Task: estimate the PBE0 result for K2HgSiTe4 [I-42m] (-0.75% uniaxial strain along [001]).
Answer: calculated Eg (direct) 2.340 eV, E_strained − E_unstrained 0.397 meV per atom and uniaxial tensile stress (negative in compression) -0.380 GPa

Q: What does BLYP give for Sn₃GeO₈ [C222, no. 21]?
A: The calculated Eg (direct) is 1.679 eV.

Task: estimate the GFN1-xTB (tight binding) result for Ag₂HgBr₂I₂ [P1, no. 1].
Answer: calculated Eg (direct) 3.130 eV

Q: What does HSE give for SrAg₂S₂ [I4₁/amd, no. 141] (+1.5% uniaxial strain along [100], other dimensions held)?
A: The calculated Eg (direct) is 3.136 eV, the hole conductivity effective mass (directional harmonic mean) is 0.545 m_0, the E_strained − E_unstrained is 0.806 meV per atom and the uniaxial tensile stress (negative in compression) is 0.826 GPa.

Q: What does PBE0 give for CaSiF6 [R-3] (+2% uniaxial strain along [0001], other dimensions held)?
A: The calculated Eg (direct) is 10.44 eV and the 50th-percentile optical transition energy is 20.18 eV.

Q: What does LAK give for Ge7Si [P-4m2]?
A: The calculated Eg (direct) is 0.686 eV.

Task: estimate the v2-sregTM result for InGaTe3 [Cmc21].
Answer: calculated Eg (direct) 0.904 eV

Q: What does GGA-PBEsol give for BeCN2 [I-42d] (+0.75% biaxial strain in the (001) plane)?
A: The calculated Eg (direct) is 4.355 eV.

Q: What does TPSS give for Al2STe2 [Imm2]?
A: The calculated Eg (direct) is 2.721 eV.

Q: What does r2SCAN-L give for In3GaSe4 [R3m] (+2% biaxial strain in the (0001) plane, other dimensions held)?
A: The calculated Eg (direct) is 0.477 eV.

Q: What does HSE give for Ba2ScBiSn2O9 [Cmmm]?
A: The calculated Eg (direct) is 3.701 eV and the 50th-percentile optical transition energy is 8.315 eV.

Q: What does SCAN+rVV10 give for C₂H₁₄F₄O₅TeZr [P1̄, no. 2]?
A: The calculated Eg (direct) is 4.522 eV.